Computed values

Calculations on vacancy-assisted Cu migration in NbAl3 (I4/mmm) (on Al's site, paired with a vacancy of Al) with r2SCAN yield a transition-state copper magnetic moment of 0 μ_B, a relaxation volume ΔV_rel at the transition state of -0.5 Å^3, a nearest copper-aluminum distance at the transition state of 2.34 angstrom and a nearest copper-niobium distance at the transition state of 2.65 angstrom.

With r2SCAN, we obtain for interstitial Cu (Cu_i) diffusion in NbSi2 (P6222) a transition-state copper magnetic moment of 0 μ_B, a relaxation volume ΔV_rel at the transition state of 15.6 Å^3, a nearest copper-silicon distance at the transition state of 2.11 angstrom and a nearest copper-niobium distance at the transition state of 2.50 angstrom.

Calculations on the Cu solute atom at the (111) surface of Co (Fm-3m) (unreconstructed, with the B step (close-packed, with a triangular microfacet), on the vicinal (332) surface with terraces 11.3 Å wide, one Cu per 7.3 Å of step, with Cu in place of a top-layer Co atom at the step's foot) with RPBE on rescaled PBEsol geometries yield a Cu magnetic moment of 0.1 μ_B.